Simulation summary

free-standing Hf0.5Zr0.5O2 slab (parent phase: tetragonal P42/nmc, orientation: (112), cation layers: 8), indexed on a 3.6 × 3.6 × 5.2 Å cell, Hf and Zr in alternate planes, with 1 HCl taken up on each face per 37 Å² cell by r²SCAN+rVV10 (remark: not checked against measurements; it may have no barrier to the lower form; sensitive to the arrangement of H; only metastable; the k-mesh can miss a band edge) -> E_vac − E_CBM(bulk) at the surface with the higher vacuum level 4.14 eV, electron affinity E_vac − E_C (bulk E_C, lower of the two faces' vacuum levels) 4.00 eV
cubic diamond (C), boron interstitial defect, net spin 1 μB at charge 0 and 0 μB at charge -1 by HSE (remark: the same atoms are lower as another defect; may be a broken-symmetry spin state; it has rearranged away from the named sites) -> acceptor level (0/−1) above E_v 3.06 eV, acceptor level (0/−1) below E_c 2.23 eV
clean AlN(10-10) slab, surface Al atom (bonded to 3 N, and to Cl of the adsorbate; 0.1 Å below the adsorbate-free surface's top heavy atom; one of 3 alike) beside reacted Si2Cl6 (split into Cl4Si2 (on Al and N) and 2 × Cl (on Al)), coverage 1.08 per nm² by HSE06 ΔSCF on r²SCAN+rVV10 geometries (remark: its lab check passed, but had no case like this; its calibration, in a metal, may not carry over; other products may be lower) -> binding energy E_b of the aluminum 2p3/2 level with respect to the vacuum level of the surface without adsorbates (calibrated to one measured line) 78.01 eV
wurtzite CdSe (P6₃mc) in which 2.78% of the Se sites hold I, a dopant density of 4.9×10²⁰ cm⁻³, periodic array of neutral dopants, at the undoped r2SCAN+rVV10 lattice, no spin-orbit coupling by r²SCAN (remark: not checked against measurements) -> Fermi level relative to the conduction band minimum of the undoped host at the same electron concentration with a jellium background 1.100 eV
zinc-blende CdTe (space group F-43m), interstitial O, in the lowest form on its migration path by GGA-PBEsol (remark: a rival form or path lies close; not checked against measurements) -> minimum principal component of the elastic dipole tensor for q = 0 (positive = expansive) 2.3 eV, intermediate principal elastic dipole component, charge 0 (sign convention: positive = expansive) 2.4 eV, largest principal value of the elastic dipole tensor in charge state 0 (positive for lattice expansion) 6.1 eV
rhombohedral Bi2Se3 (space group R-3m), phosphorus interstitial defect, with the pure elements as reservoirs by HSE (remark: a lower state may be missing; an unsure finite-size correction; not checked against measurements) -> formation energy in the +5 charge state with the Fermi level at the valence band maximum -0.54 eV
rutile SnO2 (space group P42/mnm), Au on Sn's site, net spin 0 μB at charge +1 and 1 μB at charge 0 by HISS + one-dimensional multiphonon theory with HSE06 coupling (remark: from an extrapolated curve; such values missed their lab check badly, and real capture can be far faster) -> direct multiphonon-emission cross section for conduction-band electron capture at 300 K, q = +1 9.4e-15 cm²
hydroxylated α-Al2O3(0001) surface with 15.3 nm⁻² of bridging OH, reaction O-H* + LaCp3 → O-La(C5H5)2* + CpH (first ligand exchange), 1.37 nm² cell by r²SCAN+rVV10 -> E_HOMO (slab, vs. vacuum, after reaction, any gas product removed) -5.10 eV, lowest unoccupied eigenvalue of the final-state slab (E_vac = 0, any gas-phase product removed) -1.70 eV, μ_after − μ_before for the surface in this step (per cell, outward component, without any gaseous product) -0.89 e Å
amorphous InGaZnO4 cooled from the melt at 3 K/ps, 10 O atoms (those within 4 Å of the defect) at an O vacancy (charge 0; the missing O was bonded to 2 In and 1 Ga; nearest metals In at 1.4 Å, In at 2.3 Å, Ga at 2.4 Å, In at 3.1 Å and Zn at 3.2 Å) by r²SCAN (remark: not checked against measurements; a learned potential made the glass) -> average initial-state O 1s core-level binding energy shift relative to the same atoms in the defect-free structure 0.05 eV
H interstitial in an amorphous In-Ta mixed oxide (In:Ta = 5:1 by moles of metal) by r²SCAN (remark: a learned potential made the glass; not checked against measurements; in r2SCAN it would probably ionise first at most sites) -> std. dev. of the lowest single-hop energy barrier over sites, H migration among metal sites, charge state -1 0.32 eV
HfN (space group Fm-3m), I bound to the N vacancy, I next to 6 Hf and 12 N, including the vacancy's formation, I taken from I2 gas, removed N referred to the pure element by PBEsol on rescaled r²SCAN geometries (remark: not checked against measurements; the small cell strains the trapped impurity, raising its energy) -> E_sol (no ZPE) 11.10 eV, zero-point-corrected dissolution energy (zero-point term from r²SCAN) 11.14 eV
clean Ag(111), ordered monolayer of the thiol C7H8S (R-SH → RS* + ½ H2, R = benzyl), 3.97 molecules per nm², 2 per cell by r²SCAN+rVV10 on rev-vdW-DF2 geometries (remark: not checked against measurements) -> surface work function prior to functionalisation 4.55 eV
amorphous ternary oxide containing gallium and zinc in a mole ratio of 2 to 1, O atom (bonded to 2 Ga and 1 Zn; 3.42 Å from the defect) at interstitial H (charge -1; as a hydroxyl; nearest metals Ga at 2.4 Å, Ga at 2.4 Å, Ga at 2.7 Å, Zn at 2.8 Å and Ga at 3.1 Å) by LAK on r²SCAN geometries (remark: such values missed their lab check; a learned potential made the glass; metals trap two of the electrons; includes a lasting rearrangement of the glass) -> ¹⁷O NMR quadrupolar coupling parameter C_Q 3.91 MHz
gaseous Mn(CO)3, name: tricarbonylmanganese by binary-encounter-Bethe (BEB) theory on Hartree-Fock orbitals with an ωB97M-V threshold (remark: not checked against measurements) -> Maxwellian-averaged ionization rate coefficient at an electron temperature of 2 eV 7.9e-16 m³/s
Pt segregated at the Σ7 (21-30)[0001] symmetric tilt grain boundary in hcp Ru, one solute atom per 0.61 nm² by r²SCAN (remark: this method missed its lab check) -> segregation energy at the most stable site, relative to a substitutional site in bulk Ru (negative = favorable segregation) -0.49 eV
SiH3N(CH3)2 adsorbed on Si-terminated PtSi(011) (axes b < a < c) precovered with 3.8 CH2CHCH2 per nm², 1.58 nm² cell by rev-vdW-DF2 (remark: this method missed its lab check on clean surfaces) -> surface binding energy of the adsorbate, E_b (negative if bound) -0.45 eV
free-standing Hf0.5Zr0.5O2 slab (parent phase: tetragonal P42/nmc, orientation: (101), cation layers: 6), indexed on a 3.6 × 3.6 × 5.2 Å cell, Hf and Zr in alternate planes, bare, doped with 2 Nd for Hf and 1 O vacancy per 45 Å² cell, dopants in the outermost cation layer by LDA on r²SCAN+rVV10 geometries (remark: the same calculation in r2SCAN+rVV10 missed its lab check; the doped film is only metastable; includes the doped film's leaving its phase with the dopants in the middle) -> segregation energy from the film center, negative if favorable -0.672 eV per Nd
SiH2I adsorbed on the Si-terminated NbSi2(10-12) surface precovered with 13.7 Si atoms/nm², 1.53 nm² cell by rev-vdW-DF2 (remark: the layer has a lower arrangement that the search missed) -> shortest adsorbate-surface Si-Si bond length 2.35 Å, longest intra-adsorbate Si-H bond length 1.50 Å, d(Si–I) in the adsorbate 2.49 Å
near-interface V_Si in a SiO2/Si0.5Ge0.5(001) stack (Si0.5Ge0.5 strained to Si), 7.9 Å into the Si0.5Ge0.5 from interface 1, at a site bonded to 2 Ge + 2 Si by TASK (remark: one site in one model; shallow levels aren't counted) -> stable defect charge at E_F − E_V = 0, with E_V that of Si0.5Ge0.5 0.00 e, equilibrium charge state with E_F at the conduction band edge of Si0.5Ge0.5 -2 e
vapor-phase ligand metathesis of VOCl3 with SiH2Cl2 giving VH(O)Cl2 and SiHCl3 by r²SCAN-D4//ωB97X-D3(BJ) (remark: not checked against measurements) -> heat of reaction ΔH at 298 K 54.4 kJ/mol
hydroxylated α-cristobalite SiO2(101) (single silanols, 4.9 OH/nm²), band of the bend of SH bonded to Hf (mixed with the bend of OH bonded to Hf and Si; one mode per cell) at the reacting site after the step O-Hf(OMe)3* + H2S → O-Hf(OMe)2(SH)* + MeOH (earlier: Hf(OMe)4 monomer binds at O-H and loses OMe as MeOH), 1.6 nm² cell by r²SCAN+rVV10 (remark: such values missed their lab check in r2SCAN+rVV10; the product may have lower forms; less sure, as it couples to atoms that were held) -> harmonic vibrational wavenumber ν̃ 535 cm-1
β-Ga2O3 (space group C2/m), defect pair of a beryllium-on-gallium substitution and a silicon-on-gallium substitution, charge +1, spin 1/2, on the Ga site with 4 O at a mean 1.84 Å and the Ga site with 4 O at a mean 1.84 Å, about Cs symmetry, nucleus: Ga with 6 O at 1.92 to 2.08 Å, 4.2 Å from the atom with the most spin, mean of 2 alike by r²SCAN on HSE06 geometries -> ⁶⁹Ga quadrupolar coupling constant C_Q 20.6 MHz, spin density integrated over the atom's Voronoi cell 0.000 electrons
gaseous SiCl3(Me-amd), name: trichloro(N,N'-dimethylacetamidinato)silane by binary-encounter-Bethe (BEB) theory on G0W0 levels//ωB97X-D3(BJ) (remark: not checked against measurements) -> total electron-impact ionization cross section at 10 eV 0.0959 Å², total electron-impact ionization cross section at 12 eV 1.01 Å², total electron-impact ionization cross section at 15 eV 4.14 Å², total electron-impact ionization cross section at 20 eV 10.5 Å², total electron-impact ionization cross section at 30 eV 19.7 Å², total electron-impact ionization cross section at 50 eV 27.1 Å²
Ge on Si's site near the interface of HfO2/SiO2 on Si(001), 1.2 Å into the amorphous SiO2 from interface 2, the first interface of SiO2 with HfO2, at a site bonded to 4 O by r²SCAN (remark: one site in one model; shallow levels aren't counted; includes a wider rearrangement of the stack) -> thermodynamically stable charge state with the Fermi level at the Si valence band maximum 0.00 e, defect charge state with the Fermi level at the Si conduction band edge -2 e
the transition state of the gas-phase protolysis Si(CH3)2(N(CH3)2)(NH2) + NH3 → Si(CH3)(N(CH3)2)(NH2)2 + CH4, singlet path by ωB97X-D3(BJ) -> magnitude of the imaginary vibrational frequency 1046 cm-1, d(Si–H) of the additional bond between the reactants 1.99 Å, Si-H Mayer bond order (extra bond between the reactants) 0.13, Σq_Hirshfeld (atoms of reactant 1) -0.22 e
reaction Mo(N(CH3)2)4(g) + NH3(g) → MoN(s) + 4 CH3NCH2(g) + 7/2 H2(g) by r²SCAN+rVV10//rev-vdW-DF2 (remark: this method missed its lab check, putting depositions too far uphill) -> reaction energy (electronic) 3.54 eV, free energy change of the reaction at 200 °C, 1 bar of each gas -1.06 eV, free energy change of the reaction at 300 °C, 1 bar of each gas -1.82 eV, free energy change of the reaction at 400 °C, 1 bar of each gas -2.58 eV
Al substituting for Co at the coincidence interface of B20 CoSi(001) with O-terminated α-quartz SiO2(0001), substituting for Co 0.5 Å from the interface plane, towards the SiO2, one solute atom per 1.54 nm², matched at 8:7 surface cells, rotated by 0°, SiO2 strained by 2.9% and 1.8% by r²SCAN (remark: not checked against measurements; an idealized interface, with no sites tried inside the SiO2; the partner has distorted; r2SCAN probably overstates its magnetism; the host has moments that may be an artifact; the interface was relaxed in a higher electronic state; the boundary rebuilt around the solute; the solute relaxes over 1 Å off that site) -> solute segregation energy, referenced to a substitutional site in bulk CoSi (negative values favour segregation) -2.10 eV
H-containing O vacancy near the Al2O3 interface with the 4H-SiC(0001) face, 0.8 Å into the amorphous Al2O3 from interface 1, the Si face, (0001), of 4H-SiC against Al2O3 by HSE (remark: one site in one model; not checked against measurements) -> E_b(H) at constant q = +1 (vs. free H atom, E_b > 0 means bound) 3.84 eV
amorphous TiO2, reaction Ti-O + CH3OH → Ti-OCH3 + H-O of one molecule with one Ti-O bond, at one 2.08 Å bond picked for a low transition state, with the attacked Ti bonded to 5 O, and the leaving O to 2 Ti at an angle of 143° to the bond, at the transition state by r²SCAN+rVV10 (remark: a learned potential made the glass; other bonds change too; the attacked bond doesn't fully break) -> imaginary frequency ω_i of the unstable mode in an otherwise rigid glass 432 cm-1, distance between the attacked Ti and the leaving O 2.38 Å, separation between the Ti under attack and the incoming molecule's O 2.22 Å, d(O_molecule–H_transferred) 1.18 Å, separation between the departing oxygen and the hydrogen being transferred 1.22 Å
reaction of aqueous HF2⁻ with Si(SiH3)3-Br (a cluster model of Si after halogen etching) that breaks the Si-Br bond, 3 further explicit waters, etchant at 1 mol/L, associative path by r²SCAN-D4/SMD//B3LYP-D4 (remark: this method missed its lab check; the change with temperature is unreliable; rough, as its top isn't a saddle) -> common logarithm of the transition-state theory (TST) rate per bond per second in 1 molar etchant at 80 °C 8.3
fluorinated ZnO(10-10) (wurtzite) with F at 11.9 per nm², surface Zn atom (bonded to 2 O and F, and to Cl of the adsorbate; 1.2 Å below the adsorbate-free surface's top heavy atom) beside reacted SiMe3Cl (split into C3H9Si (on F) and Cl (on Zn)), coverage 0.75 per nm² by PBEsol ΔSCF on r²SCAN+rVV10 geometries (remark: its lab check passed, but had no case like this; the surface is metastable, as it has a lower form; other products may be lower) -> Zn 2p3/2 core-level shift with respect to the substrate line 0.26 eV
non-crystalline In–Ga–Zn oxide with [In]:[Ga]:[Zn] = 5:1:3, In atom (bonded to 5 O; to 6 O without the defect; 2.34 Å from the defect) at an O vacancy (charge 0; the missing O was bonded to 2 In and 2 Zn; nearest metals Zn at 1.6 Å, Zn at 1.7 Å, In at 2.0 Å, In at 2.3 Å and Ga at 3.3 Å) by r²SCAN (remark: such values missed their lab check, which had only other elements; a learned potential made the glass; the structure isn't a minimum in HSE06) -> C_Q(¹¹⁵In) -160 MHz, asymmetry η_Q of the quadrupole coupling tensor 0.60